DFT results

Task: estimate the r2SCAN+rVV10 result for Au2 Bi2 Ce3 Sb1 [P63/mmc, #194] (remark: the magnetic order is undecided).
Answer: magnetization M 0.13 μB per atom

Q: What does r2SCAN meta-GGA give for Mn4 Si4 Th1 Y3 [P4mm, #99]?
A: The magnetization M is 0.00 μB per atom.

Task: estimate the r2SCAN meta-GGA result for matlockite-type PbBrF.
Answer: magnetization M 0.00 μB per atom

Task: estimate the HSE06 hybrid DFT result for LiLa2NbO6 [P21/c].
Answer: magnetization M 0.00 μB per atom

Q: What does r2SCAN meta-GGA give for Cr3 Hf2 Si1 [P63/mmc, #194]?
A: The magnetization M is 0.00 μB per atom.

Task: estimate the HSE06 hybrid DFT result for Ag1 Te1 Y2 [Cmcm, #63].
Answer: magnetization M 0.00 μB per atom

Q: What does HSE06 hybrid DFT give for Cs2PtC2 [P-3m1]?
A: The magnetization M is 0.00 μB per atom.

Q: What does r2SCAN+rVV10 give for C2 Zr3 [R-3m, #166]?
A: The magnetization M is 0.00 μB per atom.

Task: estimate the r2SCAN meta-GGA result for Gd4 Na1 S5 [I4/m, #87].
Answer: magnetization M 0.00 μB per atom

Q: What does r2SCAN meta-GGA give for Lu1 O6 Sb1 Sn1 [P312, #149]?
A: The magnetization M is 0.00 μB per atom.

Q: What does r2SCAN meta-GGA give for F6 Li1 Rb1 Ti1 [P312, #149]?
A: The magnetization M is 0.00 μB per atom.

Q: What does DFT (PBEsol) give for Ga2 La1 Rh1 [Cmmm, #65]?
A: The magnetization M is 0.00 μB per atom.

Q: What does r2SCAN+D4 give for As3 Sb1 Te6 [Cm, #8]?
A: The magnetization M is 0.00 μB per atom.

Task: estimate the r2SCAN meta-GGA result for ilmenite-type NaNbO3 [R-3, #148].
Answer: magnetization M 0.00 μB per atom

Q: What does r2SCAN meta-GGA give for Au5 Ge1 Pd6 [Immm, #71]?
A: The magnetization M is 0.00 μB per atom.

Q: What does r2SCAN meta-GGA give for B2 Mg1 O4 [P21/c, #14]?
A: The magnetization M is 0.00 μB per atom.

Task: estimate the r2SCAN meta-GGA result for Al6 Fe1 Ga2 [P-62m, #189].
Answer: magnetization M 0.00 μB per atom

Task: estimate the r2SCAN meta-GGA result for Li6 Sn3 Tl1 [P21/m, #11].
Answer: magnetization M 0.00 μB per atom

Task: estimate the DFT (PBEsol) result for Ge1 Ni2 Zn2 [P-3m1, #164].
Answer: magnetization M 0.00 μB per atom

Q: What does optB86b-vdW give for As2 Bi2 S3 [R-3m, #166]?
A: The magnetization M is 0.00 μB per atom.

Task: estimate the r2SCAN meta-GGA result for Y2Zr3Si4 [P41212].
Answer: magnetization M 0.00 μB per atom

Q: What does r2SCAN meta-GGA give for m-Nb12O29 (remark: the magnetic order is undecided)?
A: The magnetization M is 0.03 μB per atom.

Q: What does r2SCAN+D4 give for F6 Li1 Ta1 [R-3, #148]?
A: The magnetization M is 0.00 μB per atom.

Q: What does HSE06 hybrid DFT give for Cu1 In1 S1 Te1 [Cc, #9]?
A: The magnetization M is 0.00 μB per atom.